Calculated properties

Al-site Hf adjacent to Al-site Hf in wurtzite aluminum nitride (P63mc) (charge 0, spin 1, about Cs symmetry, nucleus: Al with 4 N at 1.88 to 1.89 Å, 3.27 Å from the atom with the most spin, mean of 2 alike) was studied in r2SCAN on HSE06 geometries (remark: the ground state is unsure), where its quadrupole coupling constant C_Q(²⁷Al) equals 1.63 MHz and its spin density integrated over the atom's Voronoi cell equals 0.009 electrons.
The band of the Si-O stretch of O bonded to Ru and Si (one mode per cell) at the reacting site after the step O-Ru(C5H5)* + H2O → O-Ru(OH)* + CpH (earlier: RuCp2 binds at O-H and loses Cp as CpH) on α-cristobalite SiO2(101) with a single-silanol density of 4.9 nm⁻² (in-plane cell area of 1.6 nm²) was studied in r2SCAN+rVV10 (remark: not checked against measurements; the product may have lower forms), where its IR intensity per cell from the dynamic dipole normal to the surface equals 120 km/mol.
Within DD-PBE0 on HSE06 geometries, O-site F adjacent to O-site F in tetragonal hafnium silicate (HfSiO4) (I41/amd) (charge +1, spin 1/2, about C2 symmetry, nucleus: F with 1 Si at 1.79 Å and 2 Hf at 2.22 to 2.35 Å, part of the defect, 1.79 Å from the atom with the most spin, mean of 2 alike) (remark: this charge is never the stable one) is found to have a ¹⁹F isotropic hfc constant of 932 MHz, an axial component b of the fluorine-19 hyperfine interaction (A∥ = a_iso + 2b) of 150 MHz and a spin density integrated over the atom's Voronoi cell of 0.110 electrons.
gaseous Fe(C6H4N)(C5H5) (C6H4N has SMILES [N-]=C=C1C=CC=C1) (from the P212121 structure with 4 formula units per primitive unit cell) was studied in rev-vdW-DF2, where its electric dipole moment equals 5.01 D, its lowest harmonic vibrational frequency equals 39 cm⁻¹ and its average Fe-C bond distance equals 2.033 Å.
Within r2SCAN+rVV10, the reaction O-H* + ZnEt2 → O-ZnEt* + C2H6 (first ligand exchange) on OH-covered a-HfO2 with 6.7 OH nm⁻² (A = 1.19 nm² per surface cell) (remark: one patch of a glass that a learned potential made) is found to have a r(Zn-O), bond formed, in the product geometry of 1.97 Å.
O-site N adjacent to Al-site Hf in α-aluminum oxide (charge +1, spin 1/2, about C1 symmetry, nucleus: Al with 5 O at 1.81 to 2.04 Å and 1 N at 1.93 Å, 1.93 Å from the atom with the most spin) was studied in HSE06 (remark: the sign means little, as η is near 1), where its quadrupole coupling constant C_Q(²⁷Al) equals 4.29 MHz and its η_EFG equals 0.94.
Within rev-vdW-DF2, H in place of one Al atom in the top plane of the Al-terminated NiAl(100) surface (H sits at the side of the vacancy, whose formation is included) (remark: this method missed its lab check on pure metals; metastable, as the impurity lies lower away from the site) is found to have a segregation energy relative to the equivalent site 5.7 Å below the surface (negative if this site is favored) of -1.82 eV.
the gas-phase dissociative ionization e⁻ + Ti(NH2)3(NMe2) → Ti(NH2)2(NMe2) + NH2⁺ + 2 e⁻ was studied in CCSD(T)//ωB97X-D3(BJ) (remark: not checked against measurements), where its 0 K thermochemical limit for the reaction equals 14.99 eV.
A zirconium–oxygen divacancy in HZO (HfZrO4) (Pc) (O site, CN = 1 Hf + 2 Zr, ⟨d⟩ = 2.11 Å, M = 1 μB (q = +1) and 0 μB (q = 0), metastable geometry for q = +1) was studied in r2SCAN (remark: from an extrapolated curve; such values missed their lab check), where its ΔE_rel at q = +1, initial geometry q = 0 equals 0.86 eV and its Huang–Rhys factor S for relaxation in charge state +1 from the geometry of charge state 0 equals 25.
O-site C in β-gallium(III) oxide (charge -1, spin 1/2, on the O site with 3 Ga at a mean 1.87 Å, about Cs symmetry, nucleus: Ga with 1 C at 1.90 Å and 5 O at 1.97 to 2.24 Å, 1.9 Å from the atom with the most spin) was studied in HSE06 (remark: the isotropic part lacks core polarization), where its isotropic hyperfine parameter a(⁶⁹Ga) equals -220 MHz and its dipolar hyperfine coupling T(⁶⁹Ga) (A∥ = A_iso + 2T) equals 6.52 MHz.
Within HSE06 (relaxed in HSE06), chlorine interstitial (Cl_i) in low-density amorphous InGaZnO4, density 5.24 g/cc (at a site where it rests at charge -1 as a chloride ion, with Cl bonded to In at 2.60 Å, Fermi level at the conduction band minimum, against ½Cl2) (remark: a learned potential made the glass; not checked against measurements; one site in one model) is found to have an energy of formation for charge state -1 of -1.20 eV.
The band of the Ga-O stretch of O bonded to Ga and Mo (mixed with the skeletal bend at Mo bonded to As, Cl and two O; skeletal bend at Ga bonded to three As and O; one mode per cell) at the reacting site after the step MoO2Cl2 → MoO2Cl* + Cl* on bare GaAs(110) (in-plane cell area of 1.4 nm²) was studied in rev-vdW-DF2 (remark: the product may have lower forms), where its mean bond length ⟨r⟩ of the stretching bonds equals 2.189 Å.
An O atom (bonded to 1 In, 1 Ga and 1 Zn; 3.06 Å from the defect) at interstitial H (charge -1; as H on metal; nearest metals In at 1.8 Å, In at 1.9 Å, In at 2.8 Å, Ga at 3.1 Å and In at 3.5 Å) in amorphous 5:1:6 indium-gallium-zinc oxide was studied in r2SCAN (remark: not checked against measurements; a learned potential made the glass; usually not the lowest form at this charge; includes a lasting rearrangement of the glass; without the cell's charged background, about 0.2 eV higher per unit of positive charge; with the core hole its sign may differ), where its initial-state contribution to the O 1s binding energy shift from the average over O atoms in the defect-free film equals -0.51 eV and its O 1s BE shift (initial state only, same atom, defective minus pristine) equals -0.30 eV.
Ga-site Sc adjacent to Ga-site Mn in α-gallium nitride (charge +2, spin 1, about Cs symmetry, nucleus: Ga with 4 N at 1.92 to 2.04 Å, 3.18 Å from the atom with the most spin, mean of 2 alike) was studied in HSE06 (remark: the isotropic part lacks core polarization), where its isotropic hyperfine parameter a(⁶⁹Ga) equals 25.0 MHz and its dipolar hyperfine coupling T(⁶⁹Ga) (A∥ = A_iso + 2T) equals 1.98 MHz.
Interstitial Mg in Ga7AlAs8 (F-43m) (an ordered alloy) was studied in DD-RSH-CAM, where its nearest-neighbour Mg–As distance, charge state +2 equals 2.53 Å.
Within HSE06-D3(BJ)//r2SCAN+rVV10, the ligand transfer F* + Zn(C2H5)2 → C2H5* + ZnF(C2H5), which hands C2H5 to a top Al atom (originally bonded to 4 F and 2 O) on amorphous AlOF model (surface area of 1.39 nm² per cell) (remark: not checked against measurements; one site of one small amorphous model; the ligand ends on another atom; the starting site has a lower form) is found to have a ΔE_rxn (separated reactants → separated products) of 1.12 eV and an E_des of the gaseous product of 1.25 eV.
Within r2SCAN molecular dynamics, a knocked-on arsenic atom in GaInAs2 (CuAu-type ordered zinc blende, 2 Ga + 2 In nearest neighbours, 144-atom supercell, 0 K, PKA ≈3° from [111] and 70° from the nearest bond, impact parameter 2.2 Å to the As atom 3.3 Å ahead along the path, single trajectory at E_PKA = 9.95 eV) is found to have a PKA kinetic energy at t = 7.44 fs of 9.44 eV, a PKA kinetic energy at t = 9.72 fs of 9.17 eV, a PKA kinetic energy at t = 12.04 fs of 8.90 eV, a PKA kinetic energy at t = 19.2 fs of 8.10 eV, a PKA kinetic energy at t = 26.71 fs of 7.36 eV and a PKA kinetic energy at t = 40.22 fs of 5.60 eV.
Within r2SCAN, an O atom (bonded to 2 In and 2 Ga at 1.88 to 2.61 Å) in a-InGaO (In:Ga = 1:2) (defect-free, melt-quenched sample 7) (remark: such values missed their lab check; a learned potential made the glass) is found to have a ¹⁷O QCC (C_Q) of 3.93 MHz and a quadrupolar asymmetry of 0.47.
The band of the skeletal bend at C bonded to three C and Ru (the higher in wavenumber of 2 such; 2 modes per cell) at the reacting site after the step Si-H* + Ru(EtCp)(dmpd) → Si-Ru(EtCp)* + Hdmpd (dmpd = 2,4-dimethylpentadienyl) on hydrogen-terminated silicon (100)-(2×1) with one hydrogen atom at each end of every dimer (in-plane cell area of 1.2 nm²) was studied in r2SCAN+rVV10 (remark: the product may have lower forms), where its participation of the named motion in the band equals 32 %.
a short-circuited TiN(111)/Hf0.5Zr0.5O2(001)/TiN(111) capacitor with a polar Pca2_1 film and N-terminated electrodes (8 cation layers thick, ordered alloy, rock-salt TiN strained to match the film, abrupt interfaces, single domain, polarization referenced to cubic fluorite, 1/2 extra O per outermost cation at the top interface, polarization pointing toward that interface) was studied in PBEsol with a finer k-mesh on r2SCAN+rVV10 geometries (remark: not checked against measurements; an electrode reconstructed; an electrode reconstructed in the reference capacitor; includes any change in the interface's reconstruction), where its ΔE vs. stoichiometric interface (ref. O2, 0 K, no correction) equals -1.70 eV per O added.
A Ga atom (bonded to 4 O; 3.34 Å from the defect) at an O vacancy (charge 0; the missing O was bonded to 2 In and 2 Zn; nearest metals Zn at 1.6 Å, Zn at 1.7 Å, In at 2.0 Å, In at 2.3 Å and Ga at 3.3 Å) in amorphous 5:1:3 indium-gallium-zinc oxide was studied in LAK on r2SCAN geometries (remark: such values missed their lab check; a learned potential made the glass; the structure isn't a minimum in HSE06), where its nuclear quadrupole coupling constant C_Q of ⁷¹Ga equals -9.0 MHz.
The reaction H(surface) + HCl(g) → Cl(surface) + H2(g) on diamond(111), with one H on each top C atom, after replacing 4.6 H per nm² by Cl (surface area of 0.88 nm² per cell) was studied in RPBE//r2SCAN+rVV10 (remark: r2SCAN+rVV10 missed its lab check on metals), where its mean reaction energy between zero coverage and this coverage equals 1.04 eV and its average ΔE of reaction over the coverage range from 1.1 per nm² to the present coverage equals 1.06 eV.
Within rev-vdW-DF2, substitutional Ta at the Ti site 0.6 Å below the Si/Ti-terminated C54-TiSi2(131) surface (indexed with a < b < c) (remark: this method missed its lab check on pure metals) is found to have a substitution energy E_sub (Ta on the Ti site, elemental solid reference states) of 0.39 eV and a segregation energy relative to the equivalent site 4.6 Å below the surface (negative if this site is favored) of 0.16 eV.
Within HSE06 (relaxed in HSE06), H_i in a-In-Sn-Zn-O (In:Sn:Zn = 4:1:1) (remark: a learned potential made the glass; not checked against measurements; the RPA puts such levels lower in energy) is found to have a standard deviation of ε(+1/-1) across sites (hydride only for q = -1) of 0.20 eV.